Calculated properties

At the transition-state theory on r2SCAN+rVV10 level, the reaction MoH2(C5H5)* + H2 → MoH3* + CpH on amorphous Al2O3 with 7.2 OH per nm², carrying the product of O-H* + MoCp2H2 → O-MoH2(C5H5)* + CpH (A = 1.11 nm², P = 10 Pa) (remark: not checked against measurements; a lower path may exist; a spin crossing wasn't calculated; one patch of a glass that a learned potential made; the product can fall back, so it assumes a further step that takes 1 s; the slab has a lower form) shows a log10 of the net turnover frequency in s⁻¹ at 150 °C, neglecting competing reactions of -18.1, a log10 of the net turnover frequency in s⁻¹ at 250 °C, neglecting competing reactions of -16.6, a log10 of the net turnover frequency in s⁻¹ at 350 °C, neglecting competing reactions of -15.6 and a log10 of the net turnover frequency in s⁻¹ at 450 °C, neglecting competing reactions of -13.1.